{"compound": "IrI2Cl", "space_group": "C2/m", "method": "PBEsol, on the structure from r²SCAN+rVV10, of the electrons alone", "n (PBEsol)": 2.577, "Δn (PBEsol)": 0.731}